DFT results

| formula | symmetry | case | theory | remark | result | expt. |
|---|---|---|---|---|---|---|
| antifluorite Mg2Ge | - | - | HSEsol | - | calculated direct band gap 1.701 eV | smallest direct gap = 1.64 eV (antifluorite, E0 transition at k = 0, tentative assignment, electroreflectance) |
| HfTa2C3 | I4/mmm, tetragonal | substitutional Zr on the Hf site (Zr_Hf), 1 in every 5 substituted | SevenNet-0 (machine-learned potential) | - | substitutional energy 0.31 eV | - |
| SnGe(10-10) | P63/mmc, hexagonal | d_slab = 10.1 Å | r2SCAN+SOC | - | E_vac − EF 4.15 eV | - |
| alpha-quartz SiO2(0001) | P3221, trigonal | d_slab = 5.5 Å | PBE+D3(BJ) | - | electron affinity (EA) 4.49 eV | SiO2 (amorphous): electron affinity = 0.9 eV (300 K, approximate) |
| HfTiO4 | C2/m, monoclinic | substitutional Bi on the Ti site (Bi_Ti), 16.7% Bi doping | r²SCAN | - | total magnetization of the cell 1 Bohr magnetons; maximum site-projected spin moment 0.193 Bohr magnetons | - |
| NbWSi4 | Cmmm, orthorhombic | neutral vacant Si site (Vac_Si) (next to 3 Nb, 5 Si and 2 W), supercell of 36 atoms | r²SCAN | - | D(E) averaged from about 0.4 eV below to about 0.4 eV above EF 0.325 states/eV per atom | - |
| Zr3CN2 | Immm, orthorhombic | - | PBE | - | D(E) averaged from about 0.2 eV below to about 0.2 eV above EF 0.294 states/eV per atom | - |
| MoSTe | P-3m1, trigonal | ultrathin sheet, N = 4 layers | LDA | - | electron affinity (EA) 5.23 eV | - |
| HfSeTe | P3m1, trigonal | ultrathin sheet, N = 3 layers | PW91 | - | D(E) averaged from about 0.2 eV below to about 0.2 eV above EF 0.212 states/eV per atom | - |
| L12 AgAu3 | - | substitutional Cu on the Ag site (Cu_Ag), 1 in every 8 substituted | LDA | - | D(E) averaged from about 0.4 eV below to about 0.4 eV above EF 0.280 states/eV per atom | - |
| GeSe2(110) | Pa-3, cubic | d_slab = 7.2 Å | PBEsol | - | mean nearest-neighbor separation 2.433 Å; distance between the top and bottom atomic planes of the slab 6.346 Å; minimum nearest-neighbour distance 2.329 Å | - |
| fcc Ag(001) | - | d_slab = 6.1 Å | PBE | - | D(E) averaged from about 0.2 eV below to about 0.2 eV above EF 0.366 states/eV per atom | - |
| Pt2AuAg | P2/m, monoclinic | - | optB88-vdW | - | D(E) averaged from about 0.4 eV below to about 0.4 eV above EF 0.527 states/eV per atom | - |
| InGaSSe | R3m | - | PBE+D3(BJ) | - | E_f -0.55 eV/atom | - |
| Cs2Pb2BrCl5 | I4/mmm, tetragonal | - | MACE-MPA-0+D3(BJ) (machine-learned potential) | - | E_f -1.70 eV/atom | - |
| ZrPbGeSiO8 | I-4, tetragonal | - | PBEsol | doubtful | directional harmonic mean hole mass ⟨1/mh*⟩⁻¹ 4.402 mₑ | - |
| W2SSe3 | P3m1, trigonal | neutral vacant Se site (Vac_Se) (site 3 of 3), supercell of 24 atoms | HSE06@PBE | - | calculated widest band gap in the vicinity of the Fermi level 1.110 eV; calculated gap between the highest occupied and lowest unoccupied levels 1.110 eV | - |
| GaAlP2(11-20) | R3m, rhombohedral | d_slab = 3.9 Å | LAK | doubtful: it includes the strain energy of another functional's geometry | surface formation energy 0.77 J/m² | - |
| GeSnO4 | Cmmm | Bi substituting for Ge, 1 in 4 | PBE | - | calculated widest band gap in the vicinity of the Fermi level 0.550 eV; calculated gap between the highest occupied and lowest unoccupied levels 0.000 eV | - |
| orthorhombic PtGe(001) | - | d_slab = 6.0 Å | LDA | - | E_vac − EF 4.87 eV | - |
| Si2AsP | Cm, monoclinic | - | HSE06@PBE | - | calculated band gap 1.18 eV | - |
| VCl3 | R-3, rhombohedral | ultrathin sheet, 1 layer thick | r2SCAN+rVV10 | - | electron affinity (EA) 6.01 eV | - |
| ZnV2O6 | C2 | neutral O vacancy (site 3 of 3), 36-atom cell | PBE | doubtful | maximum site-projected spin moment 0.608 Bohr magnetons | - |
| In4Te3 | R-3m | - | r²SCAN | doubtful | D(E) averaged from about 0.4 eV below to about 0.4 eV above EF 0.426 states/eV per atom | - |
| AlInO3 | R3c | - | PBEsol+D3(BJ) | - | E_f -2.52 eV/atom | - |
| CaZn2Sb2 | P-3m1 | (11-20) surface, 6.6 Å film | PET-OMat-S (machine-learned potential) | - | surface formation energy 0.43 J/m² | - |
| Ge2Sb2Se2Te3 | Cm | - | PBE | - | length of lattice vector a 13.43 Å; unit-cell edge length b 6.062 Å; unit-cell parameter c 9.284 Å; density 5.566 g/cm³; mean nearest-neighbor separation 2.727 Å; angle β between the conventional lattice vectors a and c 132.8 ° | - |
| antifluorite Li2S | Fm-3m | (111) surface, 13.1 Å film | PBEsol | - | electron affinity (EA) 1.11 eV | - |
| TiCo2Mn(110) | Fm-3m, cubic | d_slab = 8.0 Å | LDA | - | E_vac − EF 4.76 eV | - |
| HfO2 | P42/nmc | - | LDA | - | length of lattice vector a 3.534 Å; unit-cell parameter c 5.086 Å; density 11.01 g/cm³; mean nearest-neighbor separation 2.055 Å; minimum nearest-neighbour distance 2.055 Å | HfO2 (phase not stated): density = 10.2 g/cm³ |
| NbMo2CN2(11-20) | P3m1, trigonal | d_slab = 5.8 Å | PET-OMAD-S (machine-learned potential) | - | surface formation energy 2.69 J/m² | - |
| Cu2CdSnTeS3 | Cm | - | PBE+D3 | doubtful: it includes the strain energy of another functional's geometry | ΔE_mix vs. I-42m Cu2CdSnTe4 and I-42m Cu2CdSnS4 21.48 meV atom⁻¹ | - |